Relaxed structures from a DFT study of the reaction La-O + HBr → La-Br + H-O of one molecule with one La-O bond in amorphous La2O3

They can include metastable forms, forms that only their symmetry keeps from distorting, and reference structures, such as a clean host or a free molecule. Many lattices were held, and may come from another functional. Learned potentials proposed many of the starting structures, and made any amorphous part.

A cell of the film after the reaction (1 Br, 1 H, 42 La and 63 O atoms), relaxed in r2SCAN+rVV10:
107
Lattice="12.0171 0.1609 -0.1088 0.163 12.4948 -0.0899 -0.1072 -0.0915 12.3697" pbc="T T T"
O 11.332 2.544 -0.058
O 3.195 10.372 0.113
O 6.067 12.291 0.145
O 5.24 2.868 0.227
O 12.144 11.941 0.171
O 2.693 0.838 0.344
O 9.151 12.427 0.33
O 5.08 6.203 0.487
O 6.509 8.932 0.616
O 9.848 9.158 0.607
La 3.406 7.895 0.737
O 8.175 2.974 0.948
La 11.61 7.237 0.984
O 8.238 6.155 1.172
O 11.118 4.885 1.57
La 1.937 11.717 1.83
La 5.464 10.72 1.944
La 10.679 10.925 1.859
La 6.552 4.46 1.969
La 4.12 1.906 2.089
O 0.707 9.606 2.144
La 11.749 2.458 2.196
O 1.771 6.829 2.235
La 8.328 8.287 2.278
La 8.146 0.994 2.416
O 7.855 10.807 2.375
O 3.89 8.883 2.736
O 4.386 4.19 2.769
O 1.991 2.545 2.934
O 6.301 2.15 3.011
O 10.424 7.447 3.125
O 3.861 12.299 3.18
O 0.014 0.15 3.448
La 2.448 4.963 3.437
O 9.894 2.33 3.531
La 10.054 4.998 3.639
La 1.792 8.541 3.911
O 7.715 4.763 4.145
O 5.697 10.409 4.212
O 10.168 10.509 4.154
O 0.263 4.146 4.543
O 7.622 8.144 4.518
O 8.037 0.481 4.69
La 5.041 8.259 4.776
O 3.27 6.59 4.949
La 7.851 10.698 4.939
La 10.4 0.296 5.248
La 1.414 2.103 5.268
La 6.939 2.643 5.27
La 10.389 8.442 5.288
La 4.352 11.763 5.536
O 3.221 9.593 5.735
O 10.189 6.096 5.752
O 0.554 7.799 5.799
La 7.749 6.166 6.124
O 2.593 3.765 6.428
O 5.451 1.2 6.509
La 0.521 5.51 6.507
O 11.647 1.745 6.632
O 2.541 0.639 6.695
O 6.14 4.441 6.665
O 9.239 11.661 6.805
O 5.755 7.392 6.883
O 6.311 10.839 6.951
O 12.092 10.774 6.974
La 4.068 5.639 7.136
O 8.306 2.328 7.247
O 8.873 8.46 7.306
La 1.727 8.987 7.611
La 7.277 0.268 8
La 3.929 2.157 8.013
O 2.024 6.592 8.016
La 10.36 3.109 8.221
O 8.563 5.348 8.263
La 6.681 9.022 8.288
La 0.907 -0.005 8.385
La 10.221 10.356 8.379
O 11.552 5.165 8.454
La 6.985 3.806 8.86
O 4.521 4.242 9.002
O 11.844 8.513 9.126
La 9.834 7.005 9.15
O 5.87 1.56 9.513
O 11.81 1.862 9.542
O 2.317 10.629 9.452
O 2.697 1.115 9.733
O 11.588 11.538 9.748
O 8.572 11.664 9.785
Br 4.28 7.536 9.967
La 0.99 6.123 10.125
O 8.913 2.58 10.22
O 8.061 8.378 10.153
O 5.766 10.363 10.189
H 5.296 9.614 10.604
La 3.949 11.912 10.949
La 10.289 0.603 11.083
O 6.877 4.668 11.05
O 10.715 6.173 11.2
La 0.866 9.912 11.153
La 1.332 2.234 11.339
O 2.038 4.404 11.297
La 4.367 4.477 11.315
La 6.879 1.637 11.633
La 6.937 6.906 11.719
La 7.836 10.477 11.746
O 1.263 7.68 11.885
La 9.553 4.226 12.083

A cell of the film after the reaction (1 Br, 1 H, 42 La and 63 O atoms), relaxed in r2SCAN+rVV10:
107
Lattice="12.3345 0.0095 0.8775 -0.0024 11.913 -0.1963 0.8781 -0.1907 12.3965" pbc="T T T"
La 4.202 11.137 0.312
O 5.386 3.742 0.542
La 4.947 7.849 0.591
O 8.602 0.555 0.698
O 11.382 2.3 0.813
O 8.332 3.586 0.812
O 0.609 7.541 0.885
La 11.743 9.572 0.958
La 0.805 0.927 1.135
La 3.205 4.567 1.096
O 9.548 6.355 1.582
O 5.756 0.527 1.653
O 0.612 10.534 1.902
O 3.943 9.514 1.989
La 6.893 4.916 2.055
O 2.873 0.72 2.311
O 3.645 6.624 2.325
O 9.62 9.509 2.267
La 7.379 10.957 2.316
La 9.579 2.215 2.416
O 6.848 8.257 2.426
La 11.779 5.476 2.528
La 1.962 8.341 2.625
O 1.354 4.153 2.819
La 4.745 1.667 3.442
O 4.763 4.127 3.365
O 8.938 0.304 3.638
O 11.665 1.184 3.66
O 7.529 3.104 3.85
La 8.868 7.703 3.752
O 10.601 3.812 3.851
La 1.998 11.309 4.029
La 5.304 7.972 4.225
La 10.813 10.971 4.166
O 7.161 6.071 4.28
O 10.897 6.57 4.335
O 6.238 0.149 4.444
La 2.786 5.128 4.494
O 1.554 7.184 4.565
O 3.441 9.534 4.919
O 3.576 0.704 5.25
O 9.73 9.207 5.204
La 12.305 2.807 5.267
La 6.14 4.325 5.398
O 6.624 9.254 5.525
La 7.985 1.227 5.57
La 9.39 4.775 5.557
O 0.778 0.908 5.655
O 12.506 10.02 5.734
O 1.381 3.932 5.922
O 4.309 6.453 5.874
La 4.958 11.021 6.146
O 4.195 3.495 6.192
La 11.515 7.889 6.21
O 9.877 0.024 6.451
O 9.354 6.74 6.704
La 2.441 8.229 6.703
O 7.879 3.287 6.822
La 8.428 9.979 6.933
La 2.514 1.943 7.038
O 10.859 3.705 7.046
O 6.967 0.032 7.417
O 1.018 9.837 7.809
La 11.765 11.418 7.773
O 3.994 9.617 7.897
La 4.192 5.176 7.96
O 12.581 6.942 8.127
O 10.401 9.288 8.214
O 3.893 0.476 8.253
La 12.478 4.735 8.588
O 2.275 3.812 8.682
La 9.418 2.636 8.81
La 8.59 6.887 8.796
O 3.192 7.013 8.772
O 0.831 0.657 8.898
O 6.233 6.209 8.903
O 7.482 9.037 9.012
La 5.921 1.129 9.19
La 5.215 8.378 9.321
O 4.987 3.412 9.417
La 2.326 10.909 9.359
H 4.041 3.232 9.57
O 9.889 0.333 9.711
O 8.941 4.777 9.73
La 11.86 8.327 9.937
O 7.537 2.491 10.217
O 11.277 3.141 10.312
O 1.312 8.697 10.537
La 8.554 10.485 10.521
La 1.119 3.267 10.625
O 9.951 7.18 10.733
La 6.632 4.692 10.772
O 6.536 -0.136 11.04
La 2.357 6.666 11.046
O 12.609 5.569 11.072
O 4.522 9.033 11.41
Br 3.742 1.589 11.486
O 1.041 11.389 11.497
La 11.392 0.474 11.556
O 10.75 9.873 11.551
La 10.295 4.946 11.653
O 4.663 5.908 11.733
O 2.05 4.559 12.287
La 7.673 1.665 12.397
O 7.707 6.151 12.428
O 7.499 9.533 12.453
La 9.331 8.021 12.84

A cell of the film after the reaction (1 Br, 1 H, 42 La and 63 O atoms), relaxed in r2SCAN+rVV10:
107
Lattice="12.0171 0.1609 -0.1088 0.163 12.4948 -0.0899 -0.1072 -0.0915 12.3697" pbc="T T T"
O 11.396 2.554 -0.004
O 3.525 10.141 -0.039
O 6.122 12.297 0.187
O 2.782 0.734 0.308
O 5.303 2.835 0.259
O 0.162 11.755 0.311
O 9.181 12.425 0.369
O 5.154 6.125 0.51
O 6.569 8.911 0.626
O 9.953 9.101 0.667
La 3.403 7.627 0.866
O 8.218 2.978 1.016
La 11.603 7.219 1.009
O 8.256 6.156 1.215
O 11.086 4.896 1.608
La 10.669 10.897 1.847
La 5.467 10.669 1.933
La 6.572 4.45 2.028
La 1.874 11.862 1.952
La 4.145 1.889 2.083
O 0.821 9.703 2.202
La 11.68 2.542 2.264
O 1.745 6.756 2.336
La 8.341 8.309 2.293
O 7.866 10.784 2.401
La 8.093 0.93 2.455
O 4.337 4.206 2.697
O 3.928 8.79 2.736
O 1.978 2.479 2.912
O 6.282 2.172 3.083
O 10.448 7.458 3.177
O 3.874 12.271 3.177
O 0.113 0.228 3.568
O 9.841 2.233 3.602
La 2.462 4.899 3.571
La 10.024 5.07 3.682
La 1.811 8.543 3.944
O 7.723 4.76 4.207
O 5.695 10.394 4.191
O 10.194 10.525 4.164
O 7.631 8.116 4.543
O 0.207 4.095 4.551
O 7.999 0.428 4.719
La 5.065 8.261 4.822
O 3.317 6.589 4.992
La 7.844 10.653 4.984
La 10.36 0.273 5.305
La 1.365 2.034 5.259
La 7.01 2.605 5.336
La 10.407 8.469 5.338
La 4.378 11.759 5.537
O 3.218 9.598 5.745
O 10.196 6.118 5.797
O 0.569 7.788 5.837
La 7.745 6.191 6.19
O 2.598 3.791 6.348
La 0.52 5.492 6.536
O 5.474 1.178 6.561
O 2.558 0.649 6.685
O 11.646 1.71 6.684
O 6.155 4.416 6.706
O 5.739 7.394 6.936
O 6.282 10.793 6.887
O 9.194 11.615 6.851
O 0.086 10.605 7.106
La 4.083 5.667 7.172
O 8.31 2.253 7.348
O 8.899 8.454 7.355
La 1.746 8.983 7.631
La 3.936 2.214 7.951
O 2.029 6.582 8.05
La 7.202 0.152 8.131
La 10.377 3.074 8.281
O 8.576 5.338 8.31
La 0.954 -0.001 8.412
La 6.589 9.087 8.41
La 10.252 10.367 8.427
O 11.567 5.157 8.477
La 7.004 3.772 8.879
O 4.537 4.26 9.019
La 9.834 7.018 9.164
O 11.898 8.528 9.198
O 2.409 10.641 9.466
O 5.828 1.552 9.605
O 11.863 1.858 9.589
O 2.749 1.179 9.692
O 11.69 11.523 9.784
O 8.775 11.752 9.829
O 6.025 10.784 9.936
Br 4.284 7.6 10.066
La 1.003 6.111 10.163
O 8.058 8.42 10.193
O 8.959 2.588 10.29
La 4.216 12.037 10.75
La 10.359 0.58 11.133
O 6.924 4.633 11.072
O 10.726 6.17 11.218
La 0.944 9.911 11.158
O 2.081 4.401 11.348
La 4.417 4.412 11.323
La 1.393 2.202 11.392
H 3.902 9.581 11.62
La 6.982 1.669 11.678
La 6.972 6.894 11.742
La 7.746 10.537 11.652
O 1.29 7.662 11.952
La 9.569 4.229 12.103

A cell of the film with the gas or its products, at a minimum along the reaction's path (1 Br, 1 H, 42 La and 63 O atoms), relaxed in r2SCAN+rVV10:
107
Lattice="12.0171 0.1609 -0.1088 0.163 12.4948 -0.0899 -0.1072 -0.0915 12.3697" pbc="T T T"
O 11.459 2.545 -0.055
O 3.099 10.318 0.081
O 12.024 11.813 0.12
O 5.941 12.255 0.173
O 9.056 12.524 0.306
O 2.452 0.856 0.432
O 6.608 8.855 0.622
O 9.746 9.113 0.607
La 3.205 7.976 0.736
O 7.795 3.022 0.838
O 5.352 6.571 0.827
H 5.775 7.483 0.855
La 11.478 7.258 0.963
O 8.371 6.08 1.441
O 11.273 4.961 1.526
La 10.567 10.944 1.808
La 1.862 11.7 1.808
La 4.129 1.874 1.908
O 4.229 4.301 1.938
La 5.41 10.685 1.916
O 0.638 9.585 2.119
La 11.901 2.536 2.17
La 6.605 4.569 2.16
O 1.697 6.846 2.205
La 8.151 1.14 2.392
La 8.304 8.358 2.37
O 7.811 10.879 2.387
O 3.793 8.881 2.722
O 9.811 2.73 2.974
O 6.212 2.289 3.111
O 2.171 2.553 3.091
O 3.844 12.26 3.06
O 10.439 7.493 3.156
O 11.884 0.325 3.282
La 2.498 4.971 3.27
La 10.054 5.092 3.58
La 1.688 8.525 3.879
O 10.101 10.405 4.112
O 5.636 10.402 4.152
O 7.689 4.776 4.263
O 0.312 4.208 4.485
O 8.306 0.584 4.643
O 7.596 8.179 4.582
La 4.981 8.285 4.825
O 3.331 6.473 4.88
La 7.778 10.8 4.875
La 1.409 2.172 5.332
La 10.731 12.458 5.305
La 7.009 2.589 5.396
La 10.316 8.442 5.361
La 4.292 11.788 5.463
O 3.132 9.598 5.685
O 10.197 6.083 5.792
O 0.521 7.792 5.803
La 7.713 6.181 6.189
O 5.451 1.13 6.467
La 0.526 5.518 6.467
O 11.597 1.732 6.627
O 2.538 3.765 6.579
O 2.53 0.654 6.686
O 6.103 4.372 6.758
O 6.195 10.751 6.819
O 11.953 10.847 6.848
O 9.112 11.489 6.806
O 5.686 7.374 6.912
La 4.08 5.61 7.214
O 8.841 8.351 7.346
O 8.258 2.248 7.41
La 1.674 9.031 7.554
O 2.071 6.672 7.974
La 7.15 0.12 8.089
La 3.962 2.171 8.053
O 8.589 5.274 8.239
La 10.32 3.089 8.259
La 0.912 0.025 8.393
La 6.544 9.089 8.359
O 11.611 5.191 8.519
La 10.125 10.327 8.459
La 6.96 3.821 8.97
La 9.899 6.944 9.031
O 11.848 8.51 9.076
O 4.476 4.263 9.162
O 5.92 1.616 9.394
O 2.298 10.571 9.378
O 11.86 1.889 9.543
O 2.737 1.008 9.69
O 11.602 11.547 9.682
O 8.722 11.784 9.806
O 5.977 10.83 9.888
La 1.154 6.152 10.029
Br 4.354 7.613 10.14
O 8.142 8.592 10.101
O 8.934 2.644 10.328
La 4.017 11.711 10.798
La 10.334 0.613 11.094
O 6.835 4.853 11.119
La 0.806 9.908 11.102
La 1.491 2.288 11.278
O 2.114 4.532 11.319
O 9.988 6.238 11.295
La 6.759 1.55 11.57
La 4.45 4.634 11.573
La 7.699 10.556 11.631
La 7.567 6.937 11.696
O 1.105 7.654 11.841
O 4.732 2.477 12.081
La 9.528 4.086 12.228

A cell of the film after the reaction (1 Br, 1 H, 42 La and 63 O atoms), relaxed in r2SCAN+rVV10:
107
Lattice="12.0171 0.1609 -0.1088 0.163 12.4948 -0.0899 -0.1072 -0.0915 12.3697" pbc="T T T"
O 11.444 2.595 -0.105
La 9.626 4.137 -0.057
O 3.087 10.387 0.056
O 12.009 11.8 0.117
O 5.923 12.164 0.054
O 9.017 12.55 0.28
O 6.608 8.855 0.6
O 9.74 9.127 0.597
La 3.229 7.986 0.737
O 2.021 1.238 0.85
O 7.651 3.04 0.817
O 5.36 6.582 0.843
H 5.788 7.496 0.846
La 11.5 7.263 0.96
O 11.376 5.007 1.517
O 8.37 6.057 1.455
La 10.526 10.951 1.796
La 1.832 11.681 1.842
O 4.231 4.334 1.924
La 5.412 10.698 1.881
La 4.086 1.921 1.971
La 0.058 2.398 2.193
La 6.597 4.593 2.21
O 1.728 6.886 2.205
O 0.597 9.598 2.151
La 8.192 1.218 2.365
La 8.299 8.343 2.356
O 7.83 10.875 2.354
O 9.85 2.811 2.66
O 3.792 8.916 2.71
O 3.84 12.262 3.015
O 6.207 2.293 3.145
O 10.425 7.481 3.144
O 11.94 0.403 3.32
O 2.305 2.659 3.303
La 2.526 5.019 3.315
La 10.105 5.079 3.553
La 1.696 8.546 3.883
O 5.643 10.437 4.116
O 10.104 10.402 4.098
O 7.745 4.718 4.287
O 0.308 4.225 4.504
O 8.382 0.631 4.611
O 7.598 8.188 4.573
La 5.004 8.324 4.842
La 7.787 10.84 4.826
O 3.381 6.5 4.902
La 10.306 8.43 5.346
La 10.761 12.433 5.311
La 1.385 2.19 5.38
La 6.996 2.567 5.419
La 4.285 11.803 5.441
O 3.128 9.622 5.673
O 10.198 6.074 5.784
O 0.52 7.783 5.788
La 7.734 6.139 6.183
O 5.445 1.102 6.481
La 0.513 5.517 6.49
O 2.519 3.78 6.644
O 2.531 0.647 6.707
O 11.561 1.707 6.664
O 6.102 4.352 6.765
O 6.189 10.707 6.765
O 11.953 10.832 6.847
O 9.102 11.455 6.787
O 5.705 7.346 6.896
La 4.086 5.601 7.233
O 8.861 8.316 7.346
O 8.244 2.218 7.437
La 1.675 9.017 7.542
O 2.075 6.676 7.98
La 7.145 0.076 8.089
La 3.952 2.151 8.082
O 8.583 5.252 8.243
La 10.306 3.073 8.289
La 6.615 9.038 8.294
La 0.906 0.013 8.401
O 11.611 5.18 8.534
La 10.138 10.31 8.451
La 6.957 3.795 8.984
La 9.902 6.916 9.052
O 11.845 8.497 9.084
O 4.474 4.232 9.177
O 2.304 10.518 9.348
O 5.9 1.569 9.395
O 11.864 1.875 9.542
O 2.739 0.931 9.729
O 11.606 11.538 9.682
O 6.033 10.789 9.778
O 8.741 11.761 9.791
La 1.158 6.159 10.033
Br 4.392 7.619 10.136
O 8.167 8.558 10.098
O 8.91 2.633 10.358
La 4.088 11.567 10.644
La 10.328 0.621 11.091
O 6.793 4.852 11.105
La 0.799 9.907 11.106
La 1.503 2.308 11.269
O 2.115 4.547 11.315
O 9.969 6.204 11.317
La 6.681 1.528 11.578
La 4.442 4.609 11.606
La 7.727 10.53 11.609
La 7.568 6.906 11.69
O 1.131 7.666 11.844
O 4.568 2.403 12.058

A cell of the film with the gas or its products, at a minimum along the reaction's path (1 Br, 1 H, 42 La and 63 O atoms), relaxed in r2SCAN+rVV10:
107
Lattice="12.3345 0.0095 0.8775 -0.0024 11.913 -0.1963 0.8781 -0.1907 12.3965" pbc="T T T"
O 1.483 3.329 0.161
La 4.191 10.956 0.213
O 5.428 5.861 0.355
O 4.931 2.942 0.546
O 1.202 6.628 0.534
O 7.933 3.716 0.616
La 1.38 1.135 0.859
La 3.353 4.443 1.137
O 8.589 6.582 1.087
O 8.721 9.585 1.632
O 2.735 9.488 1.689
O 5.984 0.223 1.76
La 6.875 5.169 2.046
La 9.412 2.396 2.105
O 3.189 0.492 2.17
La 12.195 4.755 2.18
Br 5.812 8.466 2.285
O 3.242 6.565 2.442
La 1.122 8.057 2.398
O 11.411 9.129 2.538
O 0.35 0.413 2.822
O 1.566 3.85 2.863
H 3.922 7.086 2.898
La 7.413 11.026 2.942
La 9.452 7.741 3.012
La 4.819 1.764 3.192
O 4.804 4.225 3.282
O 9.288 0.452 3.558
O 10.886 3.412 3.56
O 7.907 3.413 3.697
La 2.303 11.152 3.837
O 11.093 6.324 3.939
La 10.988 10.827 4.17
O 7.494 6.195 4.332
O 6.451 0.921 4.623
La 2.717 5.111 4.593
O 1.482 7.107 4.628
O 0.415 9.819 4.593
O 9.703 8.883 5.032
O 6.932 10.073 5.03
O 3.713 0.814 5.106
La 12.388 2.408 5.152
La 9.592 4.709 5.181
La 5.937 7.904 5.182
O 3.905 9.67 5.222
La 6.177 4.247 5.304
O 1.035 0.754 5.686
La 8.465 1.379 5.719
O 1.209 3.733 5.879
O 4.306 6.44 5.908
La 5.267 11.385 6.05
O 10.044 11.647 6.141
O 4.158 3.681 6.22
La 11.538 7.68 6.163
O 10.425 2.813 6.371
La 2.454 8.36 6.591
O 7.808 3.641 6.754
La 2.562 2.104 6.88
La 8.527 9.871 6.887
O 10.275 5.88 7.169
O 6.882 8.035 7.167
O 7.307 0.163 7.615
La 11.986 11.32 7.624
O 10.624 9.263 7.874
O 1.182 9.965 7.899
La 4.351 5.397 8.119
O 12.838 7.152 8.133
O 4.543 10.828 8.358
La 9.288 2.808 8.645
O 2.273 4.455 8.603
La 12.471 4.931 8.582
La 8.433 6.664 8.587
O 3.458 7.494 8.579
O 1.684 1.328 9.023
O 4.92 3.025 9.321
La 5.605 8.77 9.339
O 7.992 9.214 9.319
O 10.593 0.635 9.383
O 6.22 6.271 9.384
La 5.739 0.785 9.509
La 11.644 8.325 9.843
La 2.38 10.744 9.829
O 11.164 3.474 9.892
O 8.583 4.658 9.851
La 8.934 11.166 10.072
O 7.679 1.988 10.183
La 2.877 3.03 10.327
O 9.693 7.049 10.507
La 2.052 6.938 10.566
O 0.766 9.018 10.697
La 6.459 4.355 10.775
O 12.371 6.093 10.822
O 3.762 9.056 10.972
O 6.736 11.502 11.012
O 3.982 5.222 11.099
La 11.857 1.585 11.163
O 10.25 9.733 11.239
O 3.808 0.353 11.387
La 10.329 4.994 11.613
O 6.322 8.697 11.708
La 8.55 8.24 12.108
O 13.151 0.037 12.54
O 10.03 0.626 12.506
La 7.707 1.486 12.452
La 4.682 7.367 12.505
O 11.758 3.351 12.966
La 11.638 10.25 12.984

A cell of the film after the gas was taken out (42 La and 63 O atoms), relaxed in r2SCAN+rVV10:
105
Lattice="12.3345 0.0095 0.8775 -0.0024 11.913 -0.1963 0.8781 -0.1907 12.3965" pbc="T T T"
O 1.53 3.453 0.206
La 4.168 11.239 0.242
O 5.191 3.602 0.391
O 8.082 3.676 0.635
La 4.164 7.952 0.625
La 10.899 10.257 0.684
O 1.442 6.539 0.763
La 1.215 1.274 0.934
O 5.863 9.464 0.969
La 3.262 4.72 1.142
O 8.72 6.48 1.157
O 5.849 0.618 1.661
O 8.828 9.406 1.704
O 2.749 9.677 1.802
La 6.78 5.074 1.88
La 9.397 2.29 2.106
O 3.065 0.714 2.199
La 12.128 4.776 2.234
La 1.283 8.06 2.547
La 7.25 10.966 2.547
O 3.761 6.769 2.595
O 11.515 8.983 2.641
O 0.204 0.387 2.849
O 1.513 3.928 2.864
La 9.329 7.621 3.161
O 4.83 4.188 3.291
La 4.771 1.8 3.394
O 9.192 0.327 3.483
O 10.903 3.317 3.558
O 7.882 3.382 3.725
La 2.18 11.202 3.832
O 11.024 6.191 4.042
O 7.257 6.319 4.06
La 10.864 10.725 4.147
O 6.867 9.735 4.406
La 5.4 7.921 4.469
O 6.396 0.638 4.555
La 2.772 5.082 4.569
O 1.503 7.062 4.681
O 3.633 9.572 4.966
O 3.658 0.7 5.207
La 12.404 2.391 5.199
La 9.613 4.539 5.198
O 9.705 8.721 5.155
La 6.21 4.414 5.284
O 12.648 9.792 5.541
La 8.332 1.261 5.629
O 0.945 0.728 5.769
O 1.243 3.709 5.901
O 4.361 6.386 5.881
La 5.252 11.057 5.941
O 4.202 3.59 6.11
O 9.866 11.467 6.114
La 11.512 7.573 6.208
O 10.413 2.67 6.347
La 2.41 8.357 6.63
O 7.792 3.521 6.697
La 8.345 9.694 6.745
O 6.014 8.847 6.79
La 2.572 2.022 6.922
O 10.265 5.738 7.19
O 7.19 -0.015 7.465
La 11.841 11.206 7.584
O 1.103 9.938 7.944
La 4.314 5.288 8.04
O 10.455 9.115 7.999
O 12.836 7.103 8.153
O 4.33 10.936 8.288
O 2.33 4.198 8.547
La 9.319 2.826 8.596
O 3.375 7.416 8.63
La 12.589 4.874 8.675
La 8.63 6.68 8.7
O 6.287 6.284 8.974
O 1.658 1.205 9.112
La 5.463 8.72 9.054
La 5.803 0.799 9.302
O 4.928 3.026 9.269
O 7.814 8.999 9.257
O 10.488 0.53 9.375
La 2.369 10.89 9.795
O 11.215 3.411 9.908
O 8.666 4.695 9.88
La 11.806 8.278 9.936
O 7.64 2.057 10.019
La 8.933 10.97 10.101
La 2.943 2.904 10.394
O 9.873 6.995 10.581
La 6.431 4.537 10.673
La 2.306 6.942 10.791
O 0.976 9.009 10.789
O 6.722 11.53 10.911
O 12.606 6.049 10.959
O 4.101 5.229 11.098
O 4.231 9.073 11.145
La 11.78 1.469 11.168
O 10.328 9.657 11.309
O 3.71 0.582 11.376
La 10.451 4.927 11.659
La 7.668 1.645 12.295
La 8.626 8.068 12.297
O 9.843 0.604 12.453
O 6.849 6.313 12.458
O 13.085 0.003 12.622
O 11.839 3.184 12.988

A cell of the film with the gas or its products, at a minimum along the reaction's path (1 Br, 1 H, 42 La and 63 O atoms), relaxed in r2SCAN+rVV10:
107
Lattice="12.3345 0.0095 0.8775 -0.0024 11.913 -0.1963 0.8781 -0.1907 12.3965" pbc="T T T"
O 1.355 3.562 0.107
La 3.943 11.237 0.308
La 4.559 7.872 0.351
O 5.068 3.506 0.724
O 10.786 3.298 0.813
La 11.078 10.188 0.773
O 1.016 6.54 0.97
La 0.987 1.43 1.084
La 3.08 4.699 1.157
O 5.827 0.335 1.549
O 8.964 6.262 1.481
O 3.441 9.549 1.804
O 0.18 9.849 1.751
La 6.727 5.036 1.935
O 9.18 9.396 2.002
La 9.143 2.282 2.108
O 2.942 0.704 2.177
O 6.474 8.204 2.17
La 11.744 4.875 2.44
O 3.743 6.659 2.418
La 1.625 8.209 2.484
La 7.195 10.703 2.586
O 1.115 3.834 2.899
La 4.838 1.729 3.21
O 9.061 0.234 3.36
La 8.8 7.598 3.49
O 7.316 3.089 3.571
O 4.476 4.014 3.571
O 10.436 3.291 3.908
La 2.042 11.321 3.864
O 12.471 0.723 3.958
La 5.202 7.805 4.044
La 10.896 10.88 4.062
O 7.047 6.064 4.218
O 10.78 6.283 4.159
O 6.322 0.357 4.388
La 2.552 5.08 4.468
O 1.479 7.142 4.572
O 6.864 9.546 4.653
O 3.551 9.528 4.893
O 0.38 9.823 4.86
O 9.855 9.057 4.983
O 3.657 0.7 5.112
La 8.207 1.232 5.401
La 12.242 2.561 5.434
La 6.002 4.232 5.366
La 9.384 4.778 5.454
O 0.952 0.781 5.805
La 5.166 11.043 5.831
O 4.242 5.855 5.859
O 1.545 3.635 5.972
La 11.424 7.702 6.111
O 10.038 -0.066 6.27
La 2.247 8.353 6.494
O 7.965 3.217 6.671
O 9.224 6.761 6.689
La 8.529 9.827 6.724
La 2.631 1.83 7.018
O 4.813 2.93 6.961
O 10.92 3.901 6.993
Br 5.599 8.22 7.14
O 7.187 -0.063 7.181
La 11.9 11.246 7.678
O 1.19 9.854 7.939
O 12.631 6.986 8.039
O 10.566 9.306 7.987
La 4.32 5.095 8.189
O 4.331 11.493 8.224
La 5.972 1.413 8.685
La 9.481 2.809 8.653
O 2.359 3.966 8.683
La 12.677 4.759 8.739
O 2.955 7.179 8.679
La 8.402 6.833 8.818
H 3.693 7.749 8.966
O 7.915 9.28 9.005
O 1.473 1.017 9.113
O 6.286 5.886 9.063
O 10.452 0.55 9.446
La 5.773 9.821 9.664
O 4.897 3.216 9.823
O 8.868 4.724 9.783
La 2.292 10.867 9.828
La 11.805 8.223 9.924
O 7.648 2.272 9.975
O 11.327 3.386 10.07
La 8.999 10.989 10.306
La 2.838 2.584 10.475
O 6.529 -0.118 10.688
O 9.879 7.052 10.66
La 6.654 4.502 10.83
O 0.996 8.951 10.779
O 12.588 6.045 10.964
O 4.03 9.119 11.019
La 2.174 6.903 11.068
La 11.668 1.449 11.301
O 10.444 9.665 11.392
O 3.378 0.477 11.611
O 4.312 5.79 11.639
La 10.409 4.934 11.691
O 6.932 9.295 11.87
La 7.419 1.603 12.216
O 7.257 6.189 12.347
O 9.603 0.639 12.411
La 8.858 8.026 12.519
O 12.935 0.06 12.728
O 8.766 3.474 12.883

A cell of the film after the gas was taken out (42 La and 63 O atoms), relaxed in r2SCAN+rVV10:
105
Lattice="12.3345 0.0095 0.8775 -0.0024 11.913 -0.1963 0.8781 -0.1907 12.3965" pbc="T T T"
O 1.441 3.435 0.22
La 4.116 11.132 0.195
La 4.53 7.78 0.4
O 5.139 3.414 0.561
O 8.012 3.584 0.611
La 11.004 10.256 0.742
O 10.879 3.314 0.771
O 1.097 6.546 0.829
La 1.151 1.277 1.023
La 3.154 4.625 1.21
O 8.927 6.27 1.477
O 5.929 0.255 1.653
La 6.711 4.953 1.932
O 3.495 9.487 1.935
O 9.188 9.417 2.037
O 6.443 8.43 2.12
O 3.063 0.633 2.165
La 9.295 2.299 2.208
La 11.892 4.876 2.402
O 3.726 6.619 2.429
La 1.596 8.19 2.389
O 12.464 9.895 2.603
La 7.275 10.732 2.75
O 0.23 0.764 3.043
O 1.271 4.003 2.987
La 4.891 1.718 3.259
O 4.612 4.084 3.423
O 9.083 0.3 3.544
La 8.865 7.573 3.478
O 7.422 3.128 3.704
O 10.59 3.388 3.885
La 2.104 11.331 3.94
La 5.081 7.957 4.012
O 6.997 6.201 4.13
O 10.878 6.358 4.115
La 10.956 10.946 4.118
O 6.354 0.396 4.517
La 2.703 5.124 4.612
O 1.518 7.199 4.552
O 6.73 9.546 4.929
O 9.844 9.104 4.982
O 3.572 9.627 5.089
O 3.707 0.768 5.211
La 6.092 4.434 5.338
La 12.291 2.613 5.41
La 9.467 4.775 5.448
La 8.167 1.347 5.538
O 0.984 0.861 5.829
O 12.632 9.967 5.761
O 4.229 6.54 5.889
O 1.373 3.773 6.025
La 11.51 7.751 6.046
La 5.181 11.08 5.994
O 4.188 3.707 6.326
O 10.028 0.015 6.351
La 2.322 8.334 6.639
O 7.858 3.443 6.677
O 9.366 6.736 6.655
La 8.52 9.94 6.673
La 2.623 2.057 6.961
O 10.789 3.727 7.006
O 7.112 0.136 7.392
La 11.873 11.347 7.742
O 12.576 7.014 8.044
O 1.063 9.89 7.991
La 4.196 5.351 8.114
O 10.349 9.491 8.232
O 4.398 10.727 8.341
O 7.525 9.092 8.591
La 9.258 2.705 8.702
O 3.288 7.483 8.703
O 2.239 4.286 8.785
La 12.489 4.772 8.756
La 8.44 6.767 8.759
O 1.581 1.108 9.047
O 6.151 6.298 9.046
La 5.732 0.836 9.337
O 4.755 3.07 9.409
La 5.378 8.715 9.437
O 10.262 0.484 9.564
O 8.656 4.653 9.783
La 2.33 10.79 9.822
La 11.745 8.243 9.951
O 7.436 2.198 10.135
O 11.145 3.321 10.076
La 8.816 10.615 10.081
La 2.75 2.713 10.418
O 9.797 7.01 10.613
La 6.447 4.443 10.752
O 0.931 8.938 10.786
O 6.662 11.569 10.82
La 2.199 6.892 10.893
O 12.478 6.052 10.959
O 3.716 0.506 11.317
La 11.624 1.39 11.319
O 3.961 9.077 11.264
O 10.306 9.608 11.422
O 4.316 5.636 11.528
O 6.907 8.863 11.517
La 10.347 4.895 11.713
La 7.679 1.48 12.332
O 7.184 6.021 12.41
O 13.124 0.015 12.613
La 8.807 7.959 12.557
O 9.877 0.579 12.701
